Calculated properties

We ran DFT (PBEsol) on CoAuCuBi3 [P-3m1] (on the lattice of CoAuCuSn3) and found that its N(E) within ~0.4 eV of E_F is 0.515 states/eV per atom.